Computed values

HSE06 gives MnSiO3 (space group R-3) (+0.8% biaxial strain in the (0001) plane) a computed smallest direct gap of 5.385 eV, a largest spin moment on one atom of 4.332 μB, an energy relative to the unstrained cell of 1.866 meV/atom and a mean in-plane stress, positive in tension of 3.929 GPa.